Calculated properties

| compound | system | functional | remark | result |
|---|---|---|---|---|
| N vacancy near the interface of Si₃N₄ on the polar faces of GaN | 1.4 Å into the GaN from its (0001) gallium-face interface with Si₃N₄ (interface 1) | DFT-r2SCAN | one site in one model; one charge is only metastable; a lower state of another sort isn't counted; the same calculation in HSE06 missed its lab check | transition level above valence band of GaN (0/-1) 2.62 eV |
| vacant N site near the boundary between Al₂SiO₅ and GaN(0001) | in GaN, 0.8 Å from interface 2 (GaN (0001̄), N face, against Al₂SiO₅), 3 Ga + 1 Si neighbours | HISS | one site in one model; one charge is only metastable; the same calculation in HSE06 missed its lab check | transition level above valence band of GaN (-1/-2) 4.66 eV |
| a Ga dangling bond (backed by three N) with added OH near the interface of SiO2 on the polar faces of GaN | 0.6 Å into the GaN from interface 1, the Ga face, (0001), of GaN against SiO2 | DFT-HSE06 | one site in one model; a metastable level; a lower structure may be missing; the passivant also bonds to other atoms; its depth differs with its charge; this method missed its lab check | transition level above valence band of GaN (+2/+1) 0.00 eV |
| Ga vacancy with added 2 H near the interface of pseudomorphic Al0.25Ga0.75N on GaN(0001) | 4.2 Å into the Al0.25Ga0.75N from interface 1, the Ga face, (0001), of GaN against Al0.25Ga0.75N | DFT-HSE06 | one site in one model; a broken-symmetry spin state; this method missed its lab check | transition level above valence band of GaN (+1/0) 0.61 eV |
| vacant N site near the boundary between Al₂O₃ and GaN(0001) | 0.9 Å into the GaN from its (0001̄) nitrogen-face interface with Al₂O₃ (interface 2) | HISS | one site in one model; a metastable level in HSE06; the same calculation in HSE06 missed its lab check | transition level above valence band of GaN (+2/+1) 0.73 eV |